Relaxed structures from a DFT study of AlCl3 adsorbed on Al-terminated Al3Ti(110) precovered with 17.1 Al per nm²

They can include metastable forms and reference structures, such as a clean host or a free molecule. Learned potentials proposed many of the starting structures, and made any amorphous part.

A slab (Al91Cl3Ti18), relaxed in rev-vdW-DF2 with the first 48 atoms held:
112
Lattice="10.842 0 0 -2.7105 12.9145 0 0 0 27.5" pbc="T T F"
Al 1.355 2.152 6
Al 4.066 2.152 6
Al 6.776 2.152 6
Al 9.487 2.152 6
Al -1.355 6.457 6
Al 1.355 6.457 6
Al 4.066 6.457 6
Al 6.776 6.457 6
Al -1.355 10.762 6
Al 1.355 10.762 6
Al 4.066 10.762 6
Al 6.776 10.762 6
Al 0 0 7.355
Ti 2.711 0 7.355
Al 5.421 0 7.355
Ti 8.132 0 7.355
Ti 0 4.305 7.355
Al 2.71 4.305 7.355
Ti 5.421 4.305 7.355
Al 8.132 4.305 7.355
Al 0 8.61 7.355
Ti 2.711 8.61 7.355
Al 5.421 8.61 7.355
Ti 8.131 8.61 7.355
Al 1.355 2.152 8.71
Al 4.066 2.152 8.71
Al 6.776 2.152 8.71
Al 9.487 2.152 8.71
Al -1.355 6.457 8.71
Al 1.355 6.457 8.71
Al 4.066 6.457 8.71
Al 6.776 6.457 8.71
Al -1.355 10.762 8.71
Al 1.355 10.762 8.71
Al 4.066 10.762 8.71
Al 6.776 10.762 8.71
Ti 0 0 10.066
Al 2.711 0 10.066
Ti 5.421 0 10.066
Al 8.132 0 10.066
Al 0 4.305 10.066
Ti 2.71 4.305 10.066
Al 5.421 4.305 10.066
Ti 8.132 4.305 10.066
Ti 0 8.61 10.066
Al 2.711 8.61 10.066
Ti 5.421 8.61 10.066
Al 8.131 8.61 10.066
Al 1.353 2.143 11.403
Al 9.492 2.148 11.406
Al 4.065 2.151 11.407
Al 6.774 2.154 11.403
Al -1.356 6.458 11.411
Al 1.354 6.456 11.416
Al 4.068 6.464 11.424
Al 6.775 6.461 11.415
Al -1.355 10.763 11.412
Al 1.356 10.765 11.416
Al 4.068 10.762 11.403
Al 6.775 10.757 11.404
Ti 0 4.297 12.726
Ti 5.418 4.304 12.728
Ti 2.713 8.619 12.712
Ti 8.13 8.605 12.715
Ti 5.426 12.905 12.693
Ti 2.708 0.016 12.761
Al 2.708 4.311 12.835
Al 8.129 4.303 12.825
Al 8.127 12.878 12.848
Al -0.001 8.615 12.863
Al 5.424 8.62 12.902
Al 2.72 12.89 12.864
Al 1.341 2.139 14.086
Al 6.786 2.131 14.094
Al 9.49 2.115 14.112
Al 4.066 2.162 14.12
Al 1.352 6.46 14.138
Al 6.767 6.465 14.145
Al 9.48 6.46 14.131
Al 4.072 10.744 14.123
Al 6.775 10.743 14.127
Al -1.362 10.756 14.139
Al 4.071 6.474 14.155
Al 1.344 10.765 14.154
Al 5.455 4.246 15.539
Al 0.01 4.304 15.541
Al 2.719 8.618 15.506
Al 8.052 8.579 15.515
Al 5.402 12.855 15.485
Al 2.668 0.054 15.624
Al 8.166 4.248 15.623
Al 2.715 4.3 15.632
Al -0.038 8.592 15.743
Al 2.696 12.851 15.734
Al 8.105 12.899 15.745
Al 5.36 8.357 16.083
Al 4.108 2.116 16.898
Al 6.805 2.095 16.9
Al 9.45 2.095 16.905
Al 1.393 6.461 16.942
Al 1.269 2.233 17.038
Al 6.857 6.294 16.984
Al -1.319 6.402 16.977
Al -1.389 10.741 16.969
Al 1.33 10.73 16.996
Al 4.053 10.684 16.973
Al 6.741 10.694 16.956
Al 4.082 6.115 17.215
Al 3.588 2.956 19.262
Cl 1.316 3.013 19.372
Cl 4.208 5.12 19.513
Cl 4.309 1.895 20.952

A slab (Al91Cl3Ti18), relaxed in rev-vdW-DF2 with the first 48 atoms held:
112
Lattice="10.842 0 0 -2.7105 12.9145 0 0 0 27.5" pbc="T T F"
Al 1.355 2.152 6
Al 4.066 2.152 6
Al 6.776 2.152 6
Al 9.487 2.152 6
Al -1.355 6.457 6
Al 1.355 6.457 6
Al 4.066 6.457 6
Al 6.776 6.457 6
Al -1.355 10.762 6
Al 1.355 10.762 6
Al 4.066 10.762 6
Al 6.776 10.762 6
Al 0 0 7.355
Ti 2.711 0 7.355
Al 5.421 0 7.355
Ti 8.132 0 7.355
Ti 0 4.305 7.355
Al 2.71 4.305 7.355
Ti 5.421 4.305 7.355
Al 8.132 4.305 7.355
Al 0 8.61 7.355
Ti 2.711 8.61 7.355
Al 5.421 8.61 7.355
Ti 8.131 8.61 7.355
Al 1.355 2.152 8.71
Al 4.066 2.152 8.71
Al 6.776 2.152 8.71
Al 9.487 2.152 8.71
Al -1.355 6.457 8.71
Al 1.355 6.457 8.71
Al 4.066 6.457 8.71
Al 6.776 6.457 8.71
Al -1.355 10.762 8.71
Al 1.355 10.762 8.71
Al 4.066 10.762 8.71
Al 6.776 10.762 8.71
Ti 0 0 10.066
Al 2.711 0 10.066
Ti 5.421 0 10.066
Al 8.132 0 10.066
Al 0 4.305 10.066
Ti 2.71 4.305 10.066
Al 5.421 4.305 10.066
Ti 8.132 4.305 10.066
Ti 0 8.61 10.066
Al 2.711 8.61 10.066
Ti 5.421 8.61 10.066
Al 8.131 8.61 10.066
Al 1.359 2.16 11.423
Al 4.065 2.157 11.415
Al 6.777 2.153 11.41
Al 9.485 2.152 11.416
Al -1.354 6.461 11.416
Al 1.357 6.457 11.403
Al 4.065 6.453 11.405
Al 6.776 6.458 11.412
Al -1.356 10.762 11.407
Al 1.354 10.764 11.403
Al 4.071 10.758 11.406
Al 6.774 10.753 11.403
Ti 2.708 0.001 12.727
Ti 0.003 4.315 12.713
Ti 5.421 4.303 12.714
Ti 2.716 8.602 12.693
Ti 5.422 12.908 12.726
Al -0.001 0.008 12.835
Al 5.42 0.001 12.826
Al 5.417 8.578 12.849
Ti 8.13 8.627 12.761
Al 2.715 4.319 12.9
Al 8.131 4.314 12.863
Al 0.01 8.589 12.864
Al 4.058 2.165 14.143
Al 6.771 2.16 14.13
Al 9.483 2.159 14.138
Al 1.362 6.443 14.125
Al 4.065 6.443 14.128
Al 6.77 6.457 14.138
Al 1.365 10.746 14.095
Al 4.068 10.731 14.113
Al -1.354 10.778 14.12
Al 6.762 10.752 14.087
Al 1.361 2.172 14.153
Al 9.477 6.465 14.155
Al 8.136 0.013 15.54
Al 0.005 4.321 15.51
Al 5.348 4.285 15.515
Al 2.692 8.561 15.486
Al 0.029 12.87 15.538
Al 0 0.011 15.634
Al 8.089 8.675 15.624
Al 2.738 12.876 15.627
Al 8.095 4.304 15.744
Al -0.015 8.563 15.732
Al 5.395 8.612 15.749
Al 2.653 4.085 16.049
Al 9.516 2.173 16.942
Al -1.319 10.743 16.897
Al 1.38 10.724 16.901
Al 4.023 10.724 16.906
Al 4.135 2.018 16.982
Al 6.806 2.116 16.975
Al 1.341 6.398 16.973
Al 4.033 6.409 16.958
Al 9.463 6.444 16.995
Al 6.741 6.455 16.969
Al 6.688 10.864 17.039
Al 1.37 1.842 17.204
Al -1.844 11.589 19.259
Cl 6.728 11.645 19.373
Cl 1.491 0.832 19.511
Cl -1.12 10.515 20.941

A slab (Al91Cl3Ti18), relaxed in rev-vdW-DF2 with the first 48 atoms held:
112
Lattice="10.842 0 0 -2.7105 12.9145 0 0 0 27.5" pbc="T T F"
Al 1.355 2.152 6
Al 4.066 2.152 6
Al 6.776 2.152 6
Al 9.487 2.152 6
Al -1.355 6.457 6
Al 1.355 6.457 6
Al 4.066 6.457 6
Al 6.776 6.457 6
Al -1.355 10.762 6
Al 1.355 10.762 6
Al 4.066 10.762 6
Al 6.776 10.762 6
Al 0 0 7.355
Ti 2.711 0 7.355
Al 5.421 0 7.355
Ti 8.132 0 7.355
Ti 0 4.305 7.355
Al 2.71 4.305 7.355
Ti 5.421 4.305 7.355
Al 8.132 4.305 7.355
Al 0 8.61 7.355
Ti 2.711 8.61 7.355
Al 5.421 8.61 7.355
Ti 8.131 8.61 7.355
Al 1.355 2.152 8.71
Al 4.066 2.152 8.71
Al 6.776 2.152 8.71
Al 9.487 2.152 8.71
Al -1.355 6.457 8.71
Al 1.355 6.457 8.71
Al 4.066 6.457 8.71
Al 6.776 6.457 8.71
Al -1.355 10.762 8.71
Al 1.355 10.762 8.71
Al 4.066 10.762 8.71
Al 6.776 10.762 8.71
Ti 0 0 10.066
Al 2.711 0 10.066
Ti 5.421 0 10.066
Al 8.132 0 10.066
Al 0 4.305 10.066
Ti 2.71 4.305 10.066
Al 5.421 4.305 10.066
Ti 8.132 4.305 10.066
Ti 0 8.61 10.066
Al 2.711 8.61 10.066
Ti 5.421 8.61 10.066
Al 8.131 8.61 10.066
Al 6.775 2.147 11.405
Al 1.356 2.155 11.416
Al 4.068 2.152 11.403
Al 9.487 2.153 11.412
Al 9.484 6.448 11.403
Al 1.355 6.456 11.406
Al 4.064 6.459 11.402
Al 6.781 6.453 11.406
Al -1.356 10.761 11.416
Al 1.358 10.769 11.424
Al 4.065 10.766 11.415
Al 6.776 10.763 11.411
Ti 2.713 0.01 12.712
Ti 5.426 4.296 12.693
Ti 2.707 8.609 12.728
Ti 8.132 8.602 12.726
Ti 5.42 12.91 12.715
Ti -0.002 4.321 12.761
Al 8.127 4.269 12.848
Al -0.002 8.616 12.835
Al 5.419 8.607 12.825
Al -0.001 0.006 12.863
Al 5.425 0.01 12.902
Al 2.72 4.281 12.864
Al 4.072 2.134 14.123
Al 6.775 2.134 14.127
Al 9.48 2.147 14.139
Al 4.076 6.436 14.094
Al 6.78 6.421 14.112
Al 9.473 6.444 14.086
Al 1.356 6.468 14.119
Al -1.358 10.765 14.138
Al 4.057 10.77 14.144
Al 6.77 10.765 14.131
Al 1.344 2.156 14.154
Al 1.361 10.779 14.155
Al 2.719 0.01 15.506
Al 5.403 4.247 15.485
Al 2.745 8.552 15.538
Al 8.142 8.609 15.542
Al 5.343 12.884 15.515
Al -0.042 4.358 15.623
Al 0.006 8.606 15.632
Al 5.456 8.554 15.623
Al 2.697 4.243 15.733
Al 8.106 4.29 15.746
Al 8.094 12.898 15.743
Al 2.65 12.666 16.079
Al 1.398 6.421 16.894
Al 4.095 6.402 16.9
Al 6.739 6.401 16.905
Al -1.317 10.767 16.943
Al 1.33 2.121 16.996
Al 4.053 2.077 16.972
Al 6.741 2.086 16.957
Al 9.453 2.131 16.969
Al 9.402 6.537 17.039
Al 4.147 10.602 16.983
Al 6.813 10.708 16.976
Al 1.373 10.424 17.212
Al 0.882 7.256 19.26
Cl -1.389 7.301 19.377
Cl 1.498 9.421 19.51
Cl 1.613 6.19 20.943

A slab (Al91Cl3Ti18), relaxed in rev-vdW-DF2 with the first 48 atoms held:
112
Lattice="10.842 0 0 -2.7105 12.9145 0 0 0 27.5" pbc="T T F"
Al 1.355 2.152 6
Al 4.066 2.152 6
Al 6.776 2.152 6
Al 9.487 2.152 6
Al -1.355 6.457 6
Al 1.355 6.457 6
Al 4.066 6.457 6
Al 6.776 6.457 6
Al -1.355 10.762 6
Al 1.355 10.762 6
Al 4.066 10.762 6
Al 6.776 10.762 6
Al 0 0 7.355
Ti 2.711 0 7.355
Al 5.421 0 7.355
Ti 8.132 0 7.355
Ti 0 4.305 7.355
Al 2.71 4.305 7.355
Ti 5.421 4.305 7.355
Al 8.132 4.305 7.355
Al 0 8.61 7.355
Ti 2.711 8.61 7.355
Al 5.421 8.61 7.355
Ti 8.131 8.61 7.355
Al 1.355 2.152 8.71
Al 4.066 2.152 8.71
Al 6.776 2.152 8.71
Al 9.487 2.152 8.71
Al -1.355 6.457 8.71
Al 1.355 6.457 8.71
Al 4.066 6.457 8.71
Al 6.776 6.457 8.71
Al -1.355 10.762 8.71
Al 1.355 10.762 8.71
Al 4.066 10.762 8.71
Al 6.776 10.762 8.71
Ti 0 0 10.066
Al 2.711 0 10.066
Ti 5.421 0 10.066
Al 8.132 0 10.066
Al 0 4.305 10.066
Ti 2.71 4.305 10.066
Al 5.421 4.305 10.066
Ti 8.132 4.305 10.066
Ti 0 8.61 10.066
Al 2.711 8.61 10.066
Ti 5.421 8.61 10.066
Al 8.131 8.61 10.066
Al 6.777 2.149 11.402
Al 9.491 2.15 11.413
Al 1.356 2.152 11.417
Al 4.067 2.151 11.407
Al -1.349 6.461 11.412
Al 1.354 6.459 11.417
Al 4.065 6.458 11.406
Al 6.778 6.46 11.403
Al -1.356 10.764 11.412
Al 1.352 10.763 11.417
Al 4.062 10.759 11.413
Al 6.775 10.763 11.406
Ti 0.015 4.307 12.745
Ti 5.432 4.303 12.687
Ti 8.129 8.617 12.704
Ti 5.417 12.909 12.703
Ti 2.705 0.011 12.754
Al 8.143 4.307 12.835
Ti 2.703 8.599 12.755
Al 5.419 8.609 12.848
Al 2.728 4.305 12.874
Al -0.007 8.626 12.864
Al 2.706 12.91 12.85
Al 8.126 12.908 12.86
Al 6.778 2.143 14.109
Al 9.492 2.14 14.126
Al 1.361 2.172 14.13
Al 4.063 2.19 14.124
Al 1.363 6.443 14.127
Al 4.066 6.417 14.124
Al -1.351 6.476 14.126
Al 6.778 6.469 14.109
Al 4.058 10.748 14.136
Al -1.358 10.774 14.14
Al 6.773 10.774 14.123
Al 1.349 10.762 14.155
Al 5.401 4.304 15.466
Al 8.139 8.629 15.498
Al 5.423 12.91 15.499
Al 2.705 0.04 15.615
Al 0.014 4.314 15.596
Al 2.708 8.569 15.614
Al 8.118 4.311 15.654
Al 5.43 8.625 15.702
Al 2.713 12.897 15.708
Al -0.001 0.029 15.771
Al 0.002 8.615 15.782
Al 2.712 4.309 15.915
Al 4.111 2.168 16.93
Al 6.776 2.159 16.948
Al 9.441 2.16 16.919
Al 4.116 6.444 16.929
Al 6.78 6.455 16.94
Al 9.446 6.473 16.923
Al -1.363 10.773 16.979
Al 1.358 10.77 16.988
Al 4.074 10.764 16.971
Al 6.777 10.773 16.972
Al 1.306 2.16 17.098
Al 1.306 6.474 17.094
Al 2.889 4.323 18.672
Cl 1.458 2.637 19.444
Cl 1.48 6.032 19.443
Cl 4.557 4.308 20.018

A slab (Al91Cl3Ti18), relaxed in rev-vdW-DF2 with the first 48 atoms held:
112
Lattice="10.842 0 0 -2.7105 12.9145 0 0 0 27.5" pbc="T T F"
Al 1.355 2.152 6
Al 4.066 2.152 6
Al 6.776 2.152 6
Al 9.487 2.152 6
Al -1.355 6.457 6
Al 1.355 6.457 6
Al 4.066 6.457 6
Al 6.776 6.457 6
Al -1.355 10.762 6
Al 1.355 10.762 6
Al 4.066 10.762 6
Al 6.776 10.762 6
Al 0 0 7.355
Ti 2.711 0 7.355
Al 5.421 0 7.355
Ti 8.132 0 7.355
Ti 0 4.305 7.355
Al 2.71 4.305 7.355
Ti 5.421 4.305 7.355
Al 8.132 4.305 7.355
Al 0 8.61 7.355
Ti 2.711 8.61 7.355
Al 5.421 8.61 7.355
Ti 8.131 8.61 7.355
Al 1.355 2.152 8.71
Al 4.066 2.152 8.71
Al 6.776 2.152 8.71
Al 9.487 2.152 8.71
Al -1.355 6.457 8.71
Al 1.355 6.457 8.71
Al 4.066 6.457 8.71
Al 6.776 6.457 8.71
Al -1.355 10.762 8.71
Al 1.355 10.762 8.71
Al 4.066 10.762 8.71
Al 6.776 10.762 8.71
Ti 0 0 10.066
Al 2.711 0 10.066
Ti 5.421 0 10.066
Al 8.132 0 10.066
Al 0 4.305 10.066
Ti 2.71 4.305 10.066
Al 5.421 4.305 10.066
Ti 8.132 4.305 10.066
Ti 0 8.61 10.066
Al 2.711 8.61 10.066
Ti 5.421 8.61 10.066
Al 8.131 8.61 10.066
Al 4.069 2.145 11.405
Al 6.772 2.147 11.407
Al 1.355 2.153 11.402
Al 9.489 2.153 11.404
Al -1.352 6.462 11.415
Al 1.351 6.464 11.425
Al 4.063 6.456 11.413
Al 6.778 6.457 11.413
Al -1.352 10.764 11.416
Al 1.353 10.764 11.407
Al 4.063 10.759 11.406
Al 6.776 10.76 11.406
Ti 0.003 4.303 12.728
Ti 5.42 4.298 12.729
Ti 2.702 8.614 12.709
Ti 8.138 8.609 12.72
Ti 5.416 12.903 12.694
Ti 2.713 0.017 12.758
Al 2.712 4.31 12.836
Al 8.134 4.303 12.823
Al 2.711 12.877 12.85
Al 0 8.624 12.906
Al 5.418 8.607 12.859
Al 8.129 12.89 12.865
Al 4.075 2.137 14.088
Al 6.77 2.114 14.113
Al 9.479 2.129 14.095
Al 1.355 2.159 14.114
Al -1.342 6.463 14.143
Al 4.061 6.454 14.138
Al 6.781 6.459 14.134
Al 6.777 10.743 14.129
Al -1.342 10.752 14.15
Al 1.351 10.755 14.132
Al 4.062 10.752 14.128
Al 1.348 6.476 14.153
Al -0.034 4.236 15.54
Al 5.397 4.297 15.544
Al 2.69 8.629 15.502
Al 8.221 8.559 15.52
Al 5.433 12.886 15.479
Al 2.744 0.003 15.619
Al 8.09 4.248 15.616
Al 2.696 4.279 15.633
Al 5.447 8.572 15.727
Al 8.142 12.831 15.732
Al 2.722 12.902 15.758
Al 0.07 8.347 16.138
Al 1.31 2.082 16.889
Al 6.809 2.104 16.916
Al 9.455 2.097 16.897
Al 4.014 6.448 16.944
Al 4.143 2.213 17.038
Al 9.398 6.278 16.991
Al 6.733 6.391 16.974
Al -1.321 10.663 16.971
Al 1.377 10.707 16.974
Al 4.087 10.737 16.976
Al 6.793 10.693 16.977
Al 1.334 6.089 17.223
Al 1.814 2.916 19.259
Cl 4.084 2.99 19.373
Cl 1.186 5.08 19.506
Cl 1.094 1.854 20.95
